DFT results

In experiments on MgS (Fm-3m), the bulk modulus is 78.9 GPa. wurtzite magnesium sulfide (started as wurtzite) was studied in PBEsol, where its bulk modulus equals 58 GPa.
Within MACE-MPA-0 (machine-learned potential), MnTiF6 (space group R-3) is found to have a bulk modulus of 32 GPa.
Within r2SCAN, YRu2Cu3 (space group P6/mmm, no. 191) is found to have a bulk modulus of 159 GPa.
Cu3AuZn (space group C2/c) was studied in PET-OMat-S (machine-learned potential), where its bulk modulus equals 131 GPa.
Within PBEsol, InAl5As3Bi3 (space group P3m1) (on the lattice of InAl5As3Sb3) is found to have a bulk modulus of 63 GPa.
Ti4VAl3 (space group I4/mmm, no. 139) was studied in r2SCAN, where its bulk modulus equals 130 GPa.
Within r2SCAN, Ca2AgBiS4 (space group P2/m, no. 10) is found to have a bulk modulus of 65 GPa.
Sc6Si2BC (space group C2/m, no. 12) was studied in PET-OMat-S (machine-learned potential), where its bulk modulus equals 90 GPa.
Ti2CuAl2 (space group R3m, no. 160) was studied in EAM (force field), where its bulk modulus equals 85 GPa.
Li3AsSe4 (space group P-43m, no. 215) was studied in PBEsol, where its bulk modulus equals 27 GPa.
Within MACE-MPA-0+D3(BJ) (machine-learned potential), ScGaAlN3 (space group P3m1) is found to have a bulk modulus of 237 GPa.
FeCo2Ni9 (space group P4/mmm, no. 123) was studied in SevenNet-0 (machine-learned potential), where its bulk modulus equals 190 GPa.
Within PBEsol, BaTeH6 (space group C2) is found to have a bulk modulus of 23 GPa.
Within PET-OMat-S (machine-learned potential), Pt3PdNi4 (space group P4mm) is found to have a bulk modulus of 205 GPa.
ScMnPb (space group Pnma, no. 62) was studied in PET-OMat-S (machine-learned potential), where its bulk modulus equals 61 GPa.
AgAu4Sn (space group F-43m) was studied in LDA, where its bulk modulus equals 137 GPa.
ordered Mg0.25Hg0.75Te (space group P-43m, no. 215) was studied in r2SCAN, where its bulk modulus equals 39 GPa.
Ti2CrMo (space group P4/mmm, no. 123) was studied in MACE-MPA-0 (machine-learned potential), where its bulk modulus equals 126 GPa.
Within MACE-MPA-0 (machine-learned potential), Ta3Mn2Pd (space group P4/mmm, no. 123) is found to have a bulk modulus of 207 GPa.
C4H6N6S3 (space group C2/c, no. 15) was studied in rVV10, where its bulk modulus equals 17 GPa.
Within PBEsol, Sc3NiGa3Ge2 (space group P-62m, no. 189) is found to have a bulk modulus of 102 GPa.
MgZrNi2 (space group P4_2/mmc, no. 131) was studied in EAM (force field), where its bulk modulus equals 100 GPa.
ordered Ge0.625Si0.375 (space group P-4m2, no. 115) was studied in GFN1-xTB (tight binding), where its bulk modulus equals 76 GPa.
Within SevenNet-l3i5 (machine-learned potential), MnPdO4 (space group P2_1/c, no. 14) is found to have a bulk modulus of 103 GPa.